Calculated properties

Task: estimate the r²SCAN result for La2Pt (space group R-3m).
Answer: density ρ 7.80 g/cm3, ΔE vs. competing phases 66 meV per atom, cohesive energy E_c 5.37 eV per atom and D(E_F) 1.19 per eV per atom

Task: estimate the r²SCAN result for monoclinic BaAlBO4 (space group P21/c).
Answer: density ρ 3.80 g/cm3, ΔE vs. competing phases 108 meV per atom and cohesive energy E_c 6.32 eV per atom

Task: estimate the r²SCAN result for tetragonal Zr2Nb2Rh (space group I4/mmm).
Answer: density ρ 8.38 g/cm3, ΔE vs. competing phases -9 meV per atom, cohesive energy E_c 6.28 eV per atom and D(E_F) 0.97 per eV per atom

Task: estimate the r2SCAN+U result for BaCoTeO6 (space group P312).
Answer: density ρ 5.38 g/cm3 and ΔE vs. competing phases 3 meV per atom

In experiments on PbBi2S4 (Pnma), the density is 7.04 g/cm³ (galenabismuthite, 298 K).
Task: estimate the r2SCAN+rVV10 result for galenobismutite (PbBi2S4).
Answer: density ρ 7.15 g/cm3, ΔE vs. competing phases -3 meV per atom and cohesive energy E_c 3.45 eV per atom

Task: estimate the r2SCAN+rVV10 result for orthorhombic LaSbTe (space group Pnma).
Answer: density ρ 6.81 g/cm3, ΔE vs. competing phases 30 meV per atom and cohesive energy E_c 4.62 eV per atom

Task: estimate the r²SCAN result for hexagonal Mg2PbN (space group P63/mmc).
Answer: density ρ 6.37 g/cm3, ΔE vs. competing phases 52 meV per atom, cohesive energy E_c 3.31 eV per atom and D(E_F) 0.31 per eV per atom

Q: What does r2SCAN+rVV10 give for orthorhombic La3Ag11 (space group Immm)?
A: The density ρ is 8.76 g/cm3, the ΔE vs. competing phases is 42 meV per atom, the cohesive energy E_c is 3.60 eV per atom and the D(E_F) is 0.52 per eV per atom.

Q: What does r²SCAN give for trigonal CdZrN2 (space group P3m1)?
A: The density ρ is 6.92 g/cm3, the ΔE vs. competing phases is 133 meV per atom and the cohesive energy E_c is 5.01 eV per atom.

Task: estimate the r²SCAN result for orthorhombic Y3CuO (space group Pnma).
Answer: density ρ 5.65 g/cm3, ΔE vs. competing phases -10 meV per atom, cohesive energy E_c 5.22 eV per atom and D(E_F) 0.16 per eV per atom

Q: What does r²SCAN give for cubic GaTa4Te4Se4 (space group F-43m)?
A: The density ρ is 8.17 g/cm3, the ΔE vs. competing phases is -7 meV per atom, the cohesive energy E_c is 4.83 eV per atom and the D(E_F) is 0.71 per eV per atom.

Q: What does r2SCAN+rVV10 give for orthorhombic Sc5Ga2Sb (space group Cmcm)?
A: The density ρ is 4.71 g/cm3, the ΔE vs. competing phases is -16 meV per atom, the cohesive energy E_c is 4.51 eV per atom and the D(E_F) is 0.48 per eV per atom.

Task: estimate the r²SCAN result for tetragonal LaY2Mg2 (space group I4/mmm).
Answer: density ρ 3.97 g/cm3, ΔE vs. competing phases 18 meV per atom, cohesive energy E_c 3.20 eV per atom and D(E_F) 0.98 per eV per atom

Q: What does r²SCAN give for Ag3SbO4 (space group P4122)?
A: The density ρ is 7.58 g/cm3, the ΔE vs. competing phases is 6 meV per atom and the cohesive energy E_c is 3.59 eV per atom.

Task: estimate the r2SCAN+U result for BaMn2O(AsO4)2 (space group C2).
Answer: density ρ 4.41 g/cm3 and ΔE vs. competing phases 30 meV per atom

Q: What does r²SCAN give for orthorhombic ScPtZn (space group Cmcm)?
A: The density ρ is 9.89 g/cm3, the ΔE vs. competing phases is -71 meV per atom, the cohesive energy E_c is 4.73 eV per atom and the D(E_F) is 0.45 per eV per atom.

Experimentally, LuBO3 (phase not stated) has a density of 6.9 g/cm³.
Task: estimate the r²SCAN result for calcite-type lutetium borate.
Answer: density ρ 6.89 g/cm3, ΔE vs. competing phases 13 meV per atom and cohesive energy E_c 7.13 eV per atom

Task: estimate the r²SCAN result for rhombohedral DyAlCO (space group R-3m) (spin-restricted).
Answer: density ρ 6.77 g/cm3

Q: What does r²SCAN give for Zn3InAlO6 (space group R3m)?
A: The density ρ is 5.73 g/cm3, the ΔE vs. competing phases is 33 meV per atom and the cohesive energy E_c is 4.55 eV per atom.

Q: What does r²SCAN give for tetragonal SrCu2Si2 (space group I4/mmm)?
A: The density ρ is 5.22 g/cm3, the ΔE vs. competing phases is 17 meV per atom, the cohesive energy E_c is 4.16 eV per atom and the D(E_F) is 0.31 per eV per atom.

Q: What does r2SCAN+rVV10 give for monoclinic KIn2Sb2 (space group C2/m)?
A: The density ρ is 5.04 g/cm3, the ΔE vs. competing phases is 39 meV per atom, the cohesive energy E_c is 2.70 eV per atom and the D(E_F) is 0.17 per eV per atom.

Measurements on CoSb3 (Im-3) find a density of 7.64 g/cm³ (skutterudite, 298 K, X-ray density).
Task: estimate the r²SCAN result for skutterudite cobalt triantimonide.
Answer: density ρ 7.59 g/cm3, ΔE vs. competing phases -74 meV per atom and cohesive energy E_c 3.23 eV per atom

Task: estimate the r2SCAN+rVV10 result for orthorhombic La3Co2TlSn6 (space group Cmmm).
Answer: density ρ 8.19 g/cm3, ΔE vs. competing phases 9 meV per atom, cohesive energy E_c 4.39 eV per atom and D(E_F) 0.51 per eV per atom

Q: What does r2SCAN+rVV10 give for orthorhombic Ba3ZnGa (space group Cmcm)?
A: The density ρ is 4.70 g/cm3, the ΔE vs. competing phases is 24 meV per atom, the cohesive energy E_c is 2.54 eV per atom and the D(E_F) is 0.61 per eV per atom.

Q: What does r²SCAN give for orthorhombic BaYCuSe3 (space group Cmcm)?
A: The density ρ is 5.62 g/cm3, the ΔE vs. competing phases is -60 meV per atom and the cohesive energy E_c is 4.79 eV per atom.

Task: estimate the r2SCAN+U result for monoclinic Ca6AlCr3Si6O24 (space group C2/c).
Answer: density ρ 3.78 g/cm3 and ΔE vs. competing phases 1 meV per atom

Task: estimate the r²SCAN result for tetragonal HfPd6Sn (space group P4/mmm).
Answer: density ρ 12.21 g/cm3, ΔE vs. competing phases -1 meV per atom, cohesive energy E_c 4.98 eV per atom and D(E_F) 0.19 per eV per atom

Q: What does r²SCAN give for CdAlAsSe (space group R3m)?
A: The density ρ is 4.80 g/cm3, the ΔE vs. competing phases is 14 meV per atom and the cohesive energy E_c is 3.20 eV per atom.

Task: estimate the r²SCAN result for TiNbAlC (space group P-3m1).
Answer: density ρ 5.24 g/cm3, ΔE vs. competing phases 21 meV per atom, cohesive energy E_c 6.27 eV per atom and D(E_F) 0.26 per eV per atom

Q: What does r²SCAN give for cubic Ca3Rh4Ga4 (space group I-43m)?
A: The density ρ is 6.15 g/cm3, the ΔE vs. competing phases is 31 meV per atom, the cohesive energy E_c is 4.32 eV per atom and the D(E_F) is 0.30 per eV per atom.

Task: estimate the rev-vdW-DF2 result for hexagonal Tc2N (space group P63/mmc).
Answer: density ρ 10.40 g/cm3, ΔE vs. competing phases -39 meV per atom and D(E_F) 0.49 per eV per atom

Task: estimate the r2SCAN+rVV10 result for MgGaH5 (space group Pnma).
Answer: density ρ 2.03 g/cm3, ΔE vs. competing phases 64 meV per atom and cohesive energy E_c 2.42 eV per atom